First-principles data

Q: What does r²SCAN+rVV10 give for benzaldehyde adsorbed on Si0.5Ge0.5(100)-(2×1), with one H on each dimer atom (coverage 0.82 per nm², intact) (remark: one random arrangement of the alloy; at best metastable, as a reacted form is lower in r2SCAN+rVV10)?
A: The d_min(O_ads···Si_surf), nonbonded is 3.15 angstrom.

Q: What does hybrid DFT (HSE06) give for the (H_i–V_Zr) defect complex in monoclinic zirconia (space group P21/c) (in its lowest form at each charge) (remark: not checked against measurements)?
A: The relaxation volume at charge -3, Fermi level at the top of the valence band is 5.3 Å³, the relaxation volume at charge -3, Fermi level at the bottom of the conduction band is 7.0 Å³, the dΔE_f/dε for (001) in-plane biaxial strain (positive in tension), q = -3, εF = 0 at the VBM is -200 meV/% and the strain coefficient of the formation energy for uniaxial stress along [100], tension positive, charge state q = -3, EF = VBM is -141 meV/%.

Task: estimate the optB88-vdW//rev-vdW-DF2 result for MoCl4 adsorbate on Mo5Si3(110), Si-terminated (remark: the same calculation in rev-vdW-DF2 missed its lab check on binding energies; a bond is so stretched that an adsorbate may be little more than its pieces; some starts fell apart, so it may be short-lived).
Answer: Gibbs free energy change on adsorption (harmonic) at 200 °C and 10 Pa -1.99 eV, Gibbs free energy change on adsorption (harmonic) at 300 °C and 10 Pa -1.69 eV and Gibbs free energy change on adsorption (harmonic) at 400 °C and 10 Pa -1.40 eV

Q: What does RPBE//rev-vdW-DF2 give for MoOCl4(ads) → MoCl4(ads) + O(ads) on Mo(321) at a H precoverage of 10.8 nm⁻² (1.11 nm² cell) (remark: it may split as it lands; the barrier may be too high, as the path starts above the reactants' lowest state; the layer rearranges into a higher form than its reference, and a lower one may exist; further bonds break past the saddle)?
A: The activation energy from the adsorbed reactant is 0.35 eV.

Task: estimate the DFT (PBEsol) result for lanthanum-doped Hf0.5Zr0.5O2 in the polar Pca2_1 phase, La on 6.25% of cation sites with compensating V_O on 1.56% of O sites ((001) film at +1% biaxial strain, one quasi-random Hf15Zr15La2O63 cell) (remark: not checked against measurements).
Answer: cell length a 5.324 angstrom, b-axis lattice constant 5.111 angstrom and c-axis lattice parameter 5.070 angstrom

Q: What does PBE0-D3(BJ)//ωB97X-D3(BJ) give for the gas-phase dissociative electron attachment e⁻ + MoO(NMe2)2 → MoO(NMe2)⁻ + NMe2 (remark: not checked against measurements)?
A: The thermodynamic energy threshold E_thr at 0 K is 2.44 eV.

Task: estimate the r²SCAN-D4//PBE0-D3(BJ) result for the gas-phase reaction CH3C(O)NCH2 → CH2NCO + CH3.
Answer: 298 K enthalpy of reaction 242.2 kJ mol⁻¹

Q: What does r²SCAN+rVV10 give for one K atom on free-standing monolayer 1H-MoTe2 with two Te vacancies, one in each face and as close as they can be (where it lands)?
A: The QB(K) is 0.86 e, the local magnetic moment on the K atom from Hirshfeld partitioning is 0.00 μ_B, the spin moment of the whole cell (N↑ − N↓) is 1 μ_B, the closest K–Te distance is 3.72 angstrom and the closest K–Mo distance is 3.75 angstrom.

Task: estimate the r²SCAN+rVV10 result for molybdenum cluster (n = 3) on a monolayer MoS2 support (lowest form found, unreacted with the surface) (remark: this method missed its lab check; the flat form isn't level).
Answer: binding energy per atom relative to isolated adatoms (positive = bound) 1.41 eV, formation energy per atom relative to the bulk metal 3.42 eV and mean adsorption energy per atom relative to free atoms (positive = exothermic) 2.56 eV

Task: estimate the r²SCAN with semicore states result for an O atom (bonded to 2 Ga and 1 Zn at 1.81 to 2.05 Å) in amorphous Ga-Zn mixed oxide with a molar Ga-to-Zn ratio of 1:2 (defect-free, quenched sample 1) (remark: such values missed their lab check; a learned potential made the glass).
Answer: ¹⁷O NMR quadrupolar coupling parameter C_Q 3.72 MHz

Q: What does ωB97X-D3(BJ) give for the first-order saddle point on the gas-phase protolysis pathway from TaF5 + N2H4 to Ta(NH2NH)F4 + HF (singlet path)?
A: The bond-breaking Ta···F distance is 2.21 angstrom, the Ta-F Mayer bond order (breaking bond) is 0.42, the bond-breaking H···N distance is 1.31 angstrom, the H-N Mayer bond order (breaking bond) is 0.38, the Ta···N separation in the nascent bond is 2.17 angstrom and the Mayer bond order (MBO) of the Ta–N bond being formed is 1.12.

Task: estimate the a mean-field microkinetic model on rev-vdW-DF2 (worse than guessing on published processes) result for iridium thermal ALD on the Ir(111) surface by alternating IrCl3 and SiH4 pulses (doses: 10 Pa for 2 s then 100 Pa for 10 s, with 5 s purges) (remark: this model missed its lab check; some by-products' volatility is assumed; by-products leave only because the model's crowding weakens their binding; self-limited growth; growth may be false, as a reactant would probably just condense).
Answer: net areal density of Ir atoms added per cycle at 200 °C 17 atoms/nm²

Q: What does harmonic transition-state theory on RPBE//rev-vdW-DF2 give for the reaction CH3CH* → CH2CH* + H* on Rh(211)?
A: The log10(k1/s⁻¹), forward step, T = 200 °C is 8.6, the log10(k1/s⁻¹), forward step, T = 300 °C is 9.3, the log10(k1/s⁻¹), forward step, T = 400 °C is 9.8 and the log10 of the reverse rate constant in s⁻¹ at 300 °C, per site at unit coverages is 8.0.

Task: estimate the r²SCAN with semicore states result for an O atom (bonded to 1 In, 1 Ga and 1 Zn at 1.89 to 2.05 Å) in amorphous InGaZnO4 (cooled at 270 K/ps) (defect-free, quenched sample 4) (remark: such values missed their lab check; a learned potential made the glass).
Answer: ¹⁷O NMR quadrupolar coupling parameter C_Q -4.16 MHz

Q: What does rev-vdW-DF2 with HSE06 band edges give for B_N in disilicon dinitride oxide (space group Cmc21) (with the pure elements as reservoirs) (remark: not checked against measurements)?
A: The defect formation energy at mid-gap is 5.07 eV and the favored charge state for the Fermi level at the gap center is -1 e.

Task: estimate the rev-vdW-DF2 result for the band of the bend of OH bonded to two Hf (the higher in wavenumber of 2 such; one mode per cell) at the reacting site before the step O-H* + SiMe2(NMe2)2 → O-SiMe2(NMe2)* + HNMe2 on hydroxylated monoclinic HfO2(-111), with 2.3 terminal OH and 2.3 bridging OH per nm² (1.3 nm² cell) (remark: not checked against measurements).
Answer: out-of-plane IR intensity per cell 0.2 km/mol